crystal, space group, functional, result
Cd2ZnO3, No. 44, HSE06, "complexity factor of the electrons in HSE06 0.9; electron mass in HSE06, in the lightest direction 0.18 mₑ; electron mass in HSE06, in the heaviest direction 0.19 mₑ; assured complexity factor of the electrons in HSE06 0.9; assured density-of-states mass of the electrons in HSE06 0.18 mₑ"
Cd2Nb2O7, Fd-3m, HSE06, "complexity factor of the electrons in HSE06 1; electron mass in HSE06, in the lightest direction 0.38 mₑ; electron mass in HSE06, in the heaviest direction 0.38 mₑ; least vertical distance from the electrons' band to the next, near its edge, in HSE06 0.81 eV; assured complexity factor of the electrons in HSE06 1; assured density-of-states mass of the electrons in HSE06 0.37 mₑ"